DFT results

[r²SCAN+rVV10 on r²SCAN geometries] Si(100)-(2×1), with one Br on each dimer atom, one impact of a neutral 25 eV Br atom, incident along the normal, aimed at a point 0.1 Å from the highest Si atom, on a line that passes 0.77 Å from Br 2.1 Å above the top and 0.10 Å from Si at the top, slab at 0 K (remark: not checked against measurements; one trajectory, not a mean): lasting energy change (of the relaxed slab holding the Br and whatever left it, at rest, over the untouched slab and the free projectile) = 4.13 eV